Calculated properties

According to HSE06+D3, a freestanding sheet of Pd3V2S8 in P-3m1 (2 layers) has an electron affinity of 5.0 eV. At the GGA-PBEsol level, the (110) face of ordered FrBr0.4I0.6 in C2/m (10.1 Å film) shows an electron affinity of 1.8 eV.